PET-OMat-S (machine-learned potential) run on ZrHfN2 (P4/mmm), (110) surface, 4.5 Å film finished: E_surf = 1.2 J m-2
PBE run on B31 manganese phosphide(1 0 0) surface, 5.2 Å thick layer finished: E_surf = 2.4 J m-2
PBE run on VFeSb(1 1 0) surface (F-43m, #216), 4.0 Å thick layer (remark: doubtful) finished: work function Φ = 4.2 eV
PBE run on PtNiSi2(1 0 0) surface (Pmn21, #31), 5.3 Å thick layer finished: E_surf = 1.5 J m-2
r²SCAN run on Li2TaNbO6 (R3) finished: incompressibility = 125 GPa
PBEsol run on germanium (P63/mmc, #194), Ag substitutional (site 1 of 2), site fraction 1/36 finished: DOS near EF (about ±0.4 eV) = 0.459 states/eV per atom
r²SCAN run on AgAlS2 (P3m1), (11-20) surface, 8.7 Å film finished: IP = 6.0 eV
PBE run on RuNiAl2 (P4/mmm, #123), Ir-for-Ru substitution, site fraction 1/8 finished: lattice parameter along the a axis = 3.004 Å, cell parameter along the c axis = 5.722 Å, average nearest-neighbor distance at the 14-coordinate dopant site = 2.739 Å, relative variation of the volume per atom = 0.003 %